First-principles data

InGaZnO₄ in a low-density amorphous state at 5.24 g/cm³, In atom (neighbours O at 2.11, 2.13, 2.14, 2.17, 2.24 and 2.26 Å; nearest metal In at 2.98 Å; 3.39 Å from the defect) at interstitial H (charge 0; as H on metal; nearest metals Zn at 1.7 Å, Zn at 2.3 Å, Zn at 2.9 Å, Ga at 3.1 Å and In at 3.4 Å)
functional: r²SCAN
remark: a learned potential made the glass; this form is never the stable one in HSE06
s-orbital spin population in the atom's PAW sphere: -0.001 electrons
p-projected spin density integrated over the atomic PAW sphere: -0.001 electrons
d component of the site-projected spin magnetisation (PAW sphere): 0.000 electrons